DFT results

1. GaN in the flat-layer P6_3/mmc-type hexagonal structure (planarity imposed), 8.33% of cation sites occupied by In, epitaxially strained to the (0001) plane of the wurtzite phase at -1% biaxial strain, single Ga44In4N48 SQS: r²SCAN (remark: not checked against measurements) total energy relative to the wurtzite-structure film 604.2 meV per formula unit